Calculations on Ca2CoPtN (calcium cobalt platinum nitride) (P4/mmm) with HSE06 (remark: without LO-TO splitting) yield a highest Γ-point phonon frequency of 899 cm⁻¹.
With WC, we obtain for magnesium boronitride (P4/mmm) a theoretical energy band gap of 0.32 eV.
Calculations on Ir5CuAl4 intermetallic (P4/mmm) (in the Ni5CuAl4 lattice) with HSEsol yield a density of states N(E) averaged over approximately E_F ± 0.2 eV of 0.151 states/eV per atom.
Calculations on HfNbF6 (hafnium niobium fluoride) (Fm-3m) with PBEsol (remark: doubtful: a missing or small moment may come from starting with too little spin, or none) yield an average volume per atom of 17.6 Å³/atom.
With PET-OMAD-S+D3(BJ) (machine-learned potential), we obtain for Cu2TlAlTe4 (copper thallium aluminum telluride) (I-42m) an average volume per atom of 27.8 Å³/atom.
With vdW-DF-cx, we obtain for HfTi2S6 (P-31m) (-1% biaxial strain in the (0001) plane) a strain energy per atom of 2.300 meV per atom and an average in-plane stress (tensile positive) of -1.914 GPa.
With r2SCAN+D3(BJ), we obtain for CsLiOsO4 (cesium lithium osmium oxide) (I-4) a theoretical energy band gap of 1.11 eV.
Calculations on ZrTi2Co6Sn3 intermetallic (Immm) with PET-OMat-S (machine-learned potential) yield an average volume per atom of 14.6 Å³/atom.
With PBEsol+DMFT, we obtain for ordered Mo0.75W0.25 (Fm-3m) a largest lasting magnetic moment of any d shell in the paramagnetic regime of 0.081 μ_B, a largest equal-time local magnetic moment of any d shell of 1.746 μ_B and a quasiparticle mass renormalization of 1.073.
With EAM (force field), we obtain for Ni5AuAg2 (Fmm2) an average volume per atom of 13.6 Å³/atom.
Calculations on chalcopyrite silver indium diselenide with SevenNet-0 (machine-learned potential) yield an E_form of -0.43 eV atom⁻¹. Experiment gives AgInSe2 (I-42d) a formation enthalpy of -241.8 kJ/mol.
With GAM, we obtain for Nb4Mo3Pt (Pmmm) (+4.5% biaxial strain in the (001) plane, other dimensions held) a theoretical energy band gap of 0.00 eV.